BaCuHo2O5 (space group Pnma, No. 62)
functional: r2SCANh
remark: 4f moments left out
spin moment per Cu atom: 0.68 μB